Simulation summary

| crystal | symmetry | case | theory | largest shift of a host atom [Å] |
|---|---|---|---|---|
| cubic rubidium trifluorocadmate | - | neutral Cd_i, 40-atom cell | DFT (PBEsol) | 0.668 |
| ceria (ceric oxide) | - | neutral O_i, 24-atom cell | DFT (PBE) | 0.184 |
| ordered Zr0.75Hf0.25O2 | #38 | neutral V_O (site 6 of 6), 24-atom cell | DFT (PBE) | 0.096 |
| Ag (metallic silver) | #225 | neutral N_i, 27-atom cell | DFT (PBEsol) | 0.126 |
| Y2O2Se | P-3m1 | neutral Cu interstitial, 30-atom cell | DFT (PBE) | 0.225 |
| Ag2AlGaTe4 | #82 | neutral Al_i, 32-atom cell | DFT (PBE) | 2.836 |
| Cu3Se2 | #8 | neutral O_i, 30-atom cell | DFT (r2SCAN) | 0.476 |
| TiSiC2 | #160 | neutral Ti_i, 28-atom cell | DFT (PBE) | 0.873 |
| Na3VO4 (trisodium orthovanadate) | #121 | neutral H_i, under +2.4% of biaxial strain in the (001) plane, 32-atom cell | DFT (PBEsol) | 0.449 |
| β-titanous chloride | #193 | neutral C_i, 24-atom cell | PBE+D3(BJ) | 0.935 |
| Ba2ScTaO6 | #38 | neutral V_O (next to 1 Ta), 30-atom cell | DFT (PBE) | 0.140 |
| ThRu2 | I41/amd | neutral Th-on-Ru antisite, under +1% of biaxial strain in the (001) plane, 24-atom cell | DFT (PBEsol) | 0.170 |
| NaAlSi2O6 jadeite | - | neutral V_O (site 2 of 3), 40-atom cell | DFT (PBE) | 0.211 |
| NiAl7 | #2 | neutral N_i, 32-atom cell | DFT (PBEsol) | 0.163 |
| HfZrCN | #123 | neutral B_i, 32-atom cell | DFT (PBEsol) | 0.445 |
| C | Fd-3m | neutral F interstitial, 54-atom cell | DFT (PBE) | 0.521 |
| TaNbS2Te2 | #187 | neutral Nb_i, 24-atom cell | PBE+D3(BJ) | 0.188 |
| α-cristobalite-like carbon dioxide | - | neutral C_i, 24-atom cell | DFT (PBE) | 1.083 |
| ordered In0.5Ga0.5As | #156 | neutral As_i, 36-atom cell | DFT (PBEsol) | 1.389 |
| BeCdZn2S4 | #156 | neutral S_i, 32-atom cell | DFT (PBEsol) | 1.116 |
| tetragonal scheelite BiVO4 | I41/a | neutral V interstitial, 24-atom cell | DFT (r2SCAN) | 0.402 |
| C11b Hf2Cu | - | neutral O_i, 27-atom cell | DFT (LDA) | 0.320 |
| InGa2N3 | #119 | neutral Cu_i, under +2% of biaxial strain in the (001) plane (on the ordered crystal's own axes), 30-atom cell | DFT (PBEsol) | 0.136 |
| ZrSnTe4 | P3m1 | neutral O interstitial, 24-atom cell | PBE+D3(BJ) | 1.184 |
| SnSi7C6Ge2 | #6 | neutral Sn_Si (site 7 of 7), 32-atom cell | DFT (r2SCAN) | 0.211 |
| MgGeO3 (magnesium metagermanate) | #12 | neutral V_O (site 3 of 3), 30-atom cell | DFT (PBE) | 0.275 |
| trigonal Te | P3221 | neutral Te interstitial, 27-atom cell | PBE+D3(BJ) | 0.987 |
| SnSSe | #109 | neutral H_i, 24-atom cell | DFT (PBEsol) | 0.176 |
| vacancy-ordered double perovskite Cs2SnCl6 | Fm-3m | neutral H interstitial, 36-atom cell | DFT (PBEsol) | 0.590 |
| rutile ruthenia | - | neutral B_i, 24-atom cell | DFT (PBEsol) | 0.325 |
| cubic tricopper nitride | - | neutral F_i, 32-atom cell | DFT (r2SCAN) | 0.031 |
| B2PSb | #156 | neutral P_i, 36-atom cell | DFT (PBE) | 0.623 |